Calculated properties

crystal & symmetry & case & functional & remark & result \\
\hline
BaCaMnO4 & I4mm & - & MACE-MPA-0 (machine-learned potential) & - & highest Γ-point phonon frequency of the simulation cell 539.8 cm-1 \\
CuCoF4 & Immm & - & CHGNet 0.3.0 (machine-learned potential) & - & highest Γ-point phonon frequency of the simulation cell 323.1 cm-1 \\
LuPt2Ge2 & I4/mmm & - & PET-OMat-S (machine-learned potential) & - & highest Γ-point phonon frequency of the simulation cell 280.2 cm-1 \\
Cu2MnHfS4 & Fmm2 & - & SevenNet-0+D3(BJ) (machine-learned potential) & - & highest Γ-point phonon frequency of the simulation cell 365.5 cm-1 \\
CaPdAgSn2 & C2 & - & SevenNet-l3i5 (machine-learned potential) & - & highest Γ-point phonon frequency of the simulation cell 174.4 cm-1; ΔE vs. I-4m2 order -32.49 meV/atom \\
Ag2CdGeS3Te & Pm & - & PET-OMAD-S (machine-learned potential) & - & highest Γ-point phonon frequency of the simulation cell 379.3 cm-1; ΔE vs. Cm order 6.226 meV/atom \\
C2MgN2Se2 & P2_1/c & - & rVV10 & - & highest Γ-point phonon frequency of the simulation cell 2092 cm-1 \\
CsTl2OCl & P4/mbm & - & MACE-MPA-0 (machine-learned potential) & - & highest Γ-point phonon frequency of the simulation cell 205.3 cm-1 \\
ScPb2TaO6 & P4/mbm & - & SevenNet-l3i5 (machine-learned potential) & - & highest Γ-point phonon frequency of the simulation cell 801.0 cm-1; ΔE vs. I4/m order 13.12 meV/atom \\
FeCN2 & Cmcm & - & SevenNet-l3i5 (machine-learned potential) & doubtful & highest Γ-point phonon frequency of the simulation cell 2244 cm-1 \\
CoPt4Ge3 & I4/mmm & - & PET-OMat-S (machine-learned potential) & - & highest Γ-point phonon frequency of the simulation cell 196.2 cm-1 \\
Na4C4P3N & Pmm2 & - & MACE-MPA-0 (machine-learned potential) & doubtful: it relaxed to a cell whose proportions differ from the given one's by over 8% & highest Γ-point phonon frequency of the simulation cell 2099 cm-1; ΔE vs. Fmm2 order -50.90 meV/atom \\
CsMnOsO6 & P-31m & - & CHGNet 0.3.0 (machine-learned potential) & - & highest Γ-point phonon frequency of the simulation cell 633.8 cm-1; ΔE vs. P312 order 191.4 meV/atom \\
ZnMoN2 & P-6m2 & - & SevenNet-0 (machine-learned potential) & - & highest Γ-point phonon frequency of the simulation cell 575.6 cm-1; ΔE vs. P63/mmc order 182.8 meV/atom \\
Ti2RuNi2Si5 & I4mm & I4mm order with 69% unlike pairs & SevenNet-l3i5 (machine-learned potential) & doubtful: it relaxed to a cell whose proportions differ from the given one's by over 8% & highest Γ-point phonon frequency of the simulation cell 369.2 cm-1; ΔE vs. P4/mmm order 43.02 meV/atom \\
NpNi2Pb2 & I4/mmm & - & PET-OMat-S (machine-learned potential) & - & highest Γ-point phonon frequency of the simulation cell 209.2 cm-1 \\
ZnAl2SnN4 & P1 & - & DFT-PBEsol & - & highest Γ-point phonon frequency of the simulation cell 739.4 cm-1; energy difference ΔE with respect to the Pm arrangement having 46% dissimilar-atom pairs -3.946 meV/atom \\
LuGa3 & Pm-3m & on the lattice of UGa3 & MACE-MPA-0 (machine-learned potential) & - & highest Γ-point phonon frequency of the simulation cell 151.8 cm-1 \\
Ti2TaSn & P4_2/mmc & - & PET-OMat-S (machine-learned potential) & - & highest Γ-point phonon frequency of the simulation cell 304.8 cm-1 \\
ordered Al0.5Ga0.5B2 & C2/m & - & SevenNet-l3i5 (machine-learned potential) & - & highest Γ-point phonon frequency of the simulation cell 888.1 cm-1; ΔE vs. Immm order -2.413 meV/atom \\
SrCaSe4 & Imma & - & SevenNet-l3i5 (machine-learned potential) & - & highest Γ-point phonon frequency of the simulation cell 192.6 cm-1; ΔE vs. C2/m order -0.771 meV/atom \\
RbNaCdTe2 & Cm & - & MACE-MPA-0 (machine-learned potential) & - & highest Γ-point phonon frequency of the simulation cell 200.3 cm-1; ΔE vs. I-4m2 order 3.675 meV/atom \\
ordered Mg0.4Cd0.2Hg0.4Te & C222_1 & - & PET-OMAD-S (machine-learned potential) & - & highest Γ-point phonon frequency of the simulation cell 265.9 cm-1; ΔE vs. C222 order 0.006 meV/atom \\
NaGaCl3Br & Cc & - & MACE-MPA-0 (machine-learned potential) & doubtful: it relaxed to a cell whose proportions differ from the given one's by over 8% & highest Γ-point phonon frequency of the simulation cell 353.1 cm-1; ΔE vs. P1 order -5.437 meV/atom \\
Rb2SnPbAsBi & Cm & - & PET-OMat-S (machine-learned potential) & - & highest Γ-point phonon frequency of the simulation cell 175.1 cm-1; energy difference ΔE with respect to the P3m1 arrangement having 0% dissimilar-atom pairs 3.360 meV/atom \\
BaSrZr2O6 & Pmma & Pmma order with 67% unlike pairs & MACE-MPA-0 (machine-learned potential) & - & highest Γ-point phonon frequency of the simulation cell 745.4 cm-1; ΔE vs. Imm2 order 3.969 meV/atom \\
NbW2Al & I4_1/amd & - & PET-OMat-S (machine-learned potential) & - & highest Γ-point phonon frequency of the simulation cell 300.1 cm-1; ΔE vs. I4/mmm order -24.53 meV/atom \\
BeCdSnO4 & P-42_1m & - & MACE-MPA-0 (machine-learned potential) & - & highest Γ-point phonon frequency of the simulation cell 880.1 cm-1; ΔE vs. I-4 order 141.1 meV/atom \\
MnO & R-3m & -3.6% biaxial strain in the (0001) plane & MACE-MPA-0 (machine-learned potential) & - & highest Γ-point phonon frequency of the simulation cell 475.2 cm-1 \\
LaCoH6 & R-3m & - & BLYP & - & highest Γ-point phonon frequency of the simulation cell 1890 cm-1 \\
MgZr2ScRu2 & I4/mmm & - & PET-OMAD-S (machine-learned potential) & - & highest Γ-point phonon frequency of the simulation cell 275.3 cm-1; ΔE vs. I4mm order -9.003 meV/atom \\
CaAgAsS4 & C2 & - & PET-MAD-S 1.6 (machine-learned potential) & - & highest Γ-point phonon frequency of the simulation cell 411.6 cm-1 \\